DFT results

[LDA] NiSBr, sheet: length of lattice vector a = 3.308 Å, b-axis lattice constant = 4.540 Å, mean nearest-neighbor separation = 2.258 Å, thickness excluding van der Waals radii = 5.272 Å
[r²SCAN] orthorhombic ZnK4P2 in C2221, orthorhombic, +4.5% biaxial strain in the (001) plane: ΔE vs. the undeformed cell = 14.74 meV atom⁻¹, average in-plane normal stress (+ tensile, − compressive) = 1.597 GPa
[LDA] tetragonal FeMnNb2 in P4/mmm, tetragonal, on the lattice of V2MnFe: DOS near EF (about ±0.2 eV) = 0.874 states/eV per atom, average Fermi velocity = 3.120 10⁵ m/s, max. atomic spin moment ms = 0.000 Bohr magnetons
[LDA] orthorhombic WNbO4 in Cmmm, orthorhombic: DOS near EF (about ±0.2 eV) = 0.473 states/eV per atom
[SevenNet-l3i5+D3(BJ) (machine-learned potential)] trigonal Al4TeSeS2 in P3m1, trigonal, +1.5% biaxial strain in the (0001) plane: ΔE vs. the undeformed cell = 3.324 meV atom⁻¹, average in-plane normal stress (+ tensile, − compressive) = 1.415 GPa
[PET-OMat-S (machine-learned potential)] CoHfO3 in R-3 (remark: without LO-TO splitting): highest Γ-point phonon frequency = 636 1/cm
[PBEsol] hexagonal VNbTa4N6 in P-6, hexagonal, at 5 GPa: computed E_gap = 0.00 eV
[PBEsol] tetragonal Al5Mo3 in P4/mmm, tetragonal (remark: doubtful: it includes the strain energy of another functional's geometry): formation energy per atom = -0.12 eV/atom